Computed values

1. SnGeSb3O10 (space group C2): DFT (PBEsol) (remark: doubtful: the cell and its end members may not have kept one structure) ΔH_mix relative to Sn2Sb3O10 (C2/m) and Ge2Sb3O10 (C2/m) -0.321 meV/atom
2. MgAg2GeS4 (space group I-4), (100) surface, 5.6 Å film: vdW-DF3-opt2 valence band maximum below the vacuum level 5.91 eV